Simulation summary

Compound & Space group & System & Functional & Remark & Result \\
\hline
Sb$_{2}$InSn & P4/mmm & ε$_{biax}$ = -1% in the (001) plane & r²SCAN-L & - & atomic volume 28 Å³/atom \\
Ba$_{2}$Mg$_{4}$Au$_{2}$ZnCd & P4mm & - & r²SCAN+rVV10 & - & formation energy from the elements -0.4 eV per atom \\
strontium calcium nickel sulfide (Sr$_{3}$Ca$_{5}$Ni$_{2}$S$_{12}$) & R32 & ε$_{biax}$ = -1.6% in the (11-20) plane & PET-OMAD-S (machine-learned potential) & - & atomic volume 21 Å³/atom \\
Cu4Hg2SiGeS8 & Amm2 & - & MS1 & - & electron effective mass 0.12 m_e \\
potassium calcium tantalum oxide (KCaTa$_{2}$O$_{6}$) & Cmmm & - & TPSS & - & average DOS within approximately ±0.2 eV of the Fermi level 0.170 states/eV per atom \\
Pt7Ni & Fm-3m & -1% uniaxial strain along [111] & MACE-MPA-0 (machine-learned potential) & - & energy relative to the unstrained structure 1.071 meV per atom; uniaxial normal stress (compression negative) -2.269 GPa \\
Cd5SSeTe3 & R3m & R3m ordering, 7% unlike pairs & Stillinger-Weber (force field) & - & relative energy vs. the R3m ordering with 14% heteroatomic pairs 0.090 meV per atom \\
In$_{2}$Ga$_{2}$PAs$_{3}$ & F-43m & - & BEEF-vdW & - & atomic volume 26 Å³/atom \\
Mo$_{3}$Rh$_{4}$Ir intermetallic & Cmm2 & - & PET-OMat-S (machine-learned potential) & - & G$_{VRH}$ 115.6 GPa; Hill Young's modulus E$_{H}$ 301.5 GPa; Poisson's ratio (Hill) 0.304; longitudinal acoustic velocity (polycrystalline average) 5.710 km s⁻¹; speed of sound (shear waves, polycrystal) 3.029 km s⁻¹; θ$_{D}$ from elastic constants 411.5 K \\
magnesium mercury zinc telluride (MgHg$_{2}$Zn$_{3}$Te$_{6}$) & Pmm2 & under 2 GPa & r²SCAN+D4 & - & atomic volume 30 Å³/atom \\
Ta$_{11}$Mo intermetallic & Immm & - & PBEsol & - & atomic volume 17 Å³/atom \\
Ba$_{2}$N (dibarium nitride) & R-3m & - & r2SCAN & doubtful: it includes the strain energy of another functional's geometry & formation energy from the elements -0.6 eV per atom \\
NiSiS$_{2}$Se & C2/m & - & HSE06 & - & computed minimum direct energy gap 2.813 eV \\
cinnabar (mercury(II) sulfide) & - & under 2 GPa & optPBE-vdW & - & m$_{h}$* (harmonic average over directions) 1.189 m_e \\
yttrium titanium nitride (Y$_{2}$TiN$_{3}$) & Cmmm & - & r²SCAN+SOC & - & average DOS within approximately ±0.4 eV of the Fermi level 0.286 states/eV per atom \\
BaZnO$_{2}$ (barium zinc oxide) & P3$_{1}$21 & under uniaxial strain of -1% in the [0001] direction & PBEsol & - & computed band gap 2.5 eV \\